An In atom (with a share of the trapped electrons; neighbours O at 2.04 and 2.19 Å; nearest metal In at 2.86 Å; 1.75 Å from the defect) at an O vacancy (charge 0; the missing O was bonded to 2 In and 2 Zn; nearest metals In at 1.8 Å, In at 2.2 Å, Zn at 2.5 Å and Zn at 2.6 Å) in a-InGaZnO4 at a low density of 5.24 g/cm³ was studied in DFT-r2SCAN (remark: a learned potential made the glass), where its number of s electrons gained within the atom's sphere on introducing the defect equals 0.23.